First-principles data

Within PBE+D3(BJ), the Cl_Se defect in VSe₂ in P3̄m1 (1-in-18 replacement) is found to have an electronic DOS in a window of about ±0.4 eV centered on the Fermi energy of 0.608 states/eV per atom, a spin polarisation in the vicinity of the Fermi level of 0.89 % and a maximum site-projected spin moment of 0.121 μB.
Within r2SCAN+D3(BJ), In2Ga in I4/mmm is found to have an electronic DOS in a window of about ±0.2 eV centered on the Fermi energy of 0.372 states/eV per atom and an avg. Fermi velocity vF of 12.12 10⁵ m/s.
An isolated sheet of BiSbSe₃ in R3m (2 layers thick) was studied in PBE+D3(BJ) (remark: doubtful), where its EA equals 5.05 eV.
Within DFT (LDA), LaYI6 in R3 is found to have a harmonic mean of the directional hole effective masses of 0.615 m0, an energy relative to the composition-weighted average of YI₃ and LaI₃ in their R3̄ forms of 1.057 meV/atom, a Voigt–Reuss–Hill shear modulus of 5.91 GPa, an E_Hill of 15.13 GPa, a maximum phonon frequency at Γ (simulation cell) of 181.6 1/cm and a Poisson's ratio (Hill) of 0.279.
Within DFT-PBEsol, a sheet of Al2SeS (remark: doubtful) is found to have an EA of 4.04 eV.
Hf3Zr2TiN6 in P2/m was studied in PET-OMat-S (machine-learned potential), where its formation enthalpy equals -1.79 eV/atom.
A neutral Pb vacancy (site 2 of 2) in Pb4SnS5 in Immm (30-atom cell, from the pure elements) was studied in DFT (LDA), where its E_form equals 1.59 eV.
the CdBa₂As₂(100) surface in Cmc2₁ (6.8 Å thick film) was studied in WC (remark: doubtful: it includes the strain energy of another functional's geometry), where its E_surf equals 0.81 J/m².
Nb8Ni2SnSi in P422 was studied in BLYP, where its formation enthalpy equals -0.08 eV/atom.
Within PET-OMat-S (machine-learned potential), Al₂MnMo₃ in P4mm is found to have a volume per atom of 14.6 Å³ per atom.
Within MACE-MPA-0+D3(BJ) (machine-learned potential), Cd2Zn2PbGeO8 in Pmm2 is found to have a bulk modulus of 132 GPa.
The V_I× defect in Ca₂NI in R3̄m (28 atoms per supercell, pure elements as reference) was studied in PET-OMat-S (machine-learned potential), where its E_form equals 2.71 eV.
Within DFT-PBE, the Zn₂SrBaO₂S₂(010) surface in Amm2 (7.7 Å thick film) is found to have an ionization potential of 4.22 eV.
the WNiO₄(001) surface in P2/c (9.8 Å thick film) was studied in HSEsol (remark: not the ground state), where its maximum site-projected spin moment equals 1.676 μB.
Within DFT-PBE, Cd₁₀SeSTe₈ in Pm is found to have an effective mass of electrons of 0.06 m0.
Within DFT-PBE, the hexagonal La₂O₃(0001) surface (12.4 Å thick film) is found to have an E_surf of 0.63 J/m².